Simulation summary

compound	space group	system	theory	remark	smallest-magnitude principal value of the ⁹⁹Tc hyperfine tensor [MHz]	⁹⁹Tc HFC tensor principal component (intermediate in magnitude) [MHz]	largest-magnitude principal value of the ⁹⁹Tc hyperfine tensor [MHz]	core-polarization contribution to the ⁹⁹Tc isotropic hyperfine coupling [MHz]
α-quartz silica	P3221	Tc(Si), charge -1, spin 2, about C2 symmetry, nucleus: Tc with 4 O at 1.93 to 1.97 Å, part of the defect and with the most spin	HSE06	transition-metal guests' couplings missed their lab check; the orbital term is left out, and may be large	-77.6	-105	-122	-72.3